Simulation summary

MnFe4Al3 (P4/mmm), -1% uniaxial strain along [001]
functional: DFT (r2SCAN)
remark: doubtful: it relaxed to a cell whose proportions differ from the given one's by over 8%
magnetization M: 1.51 μ_B/atom

Ca10N4SeS3 (P1)
functional: DFT (LDA)
computed lowest direct bandgap: 1.346 eV